First-principles data

Compound & System & Theory & Remark & Initial-state Zn 1s binding-energy shift (relative to its element's mean in the defect-free film) [eV] & Initial-state Zn 1s binding-energy shift (relative to the same atom without the defect) [eV] \\
\hline
InGaZnO4 (amorphous, quench rate = 270 K/ps) & Zn atom (bonded to 5 O; 2.80 Å from the defect) at interstitial H (charge +1; as a hydroxyl; nearest metals Ga at 2.5 Å, Ga at 2.6 Å, Ga at 2.7 Å, In at 2.8 Å and Zn at 2.8 Å) & r2SCAN meta-GGA & not checked against measurements; a learned potential made the glass; without the cell's charged background, about 0.2 eV higher per unit of positive charge; with the core hole its sign may differ & -0.41 & -0.03 \\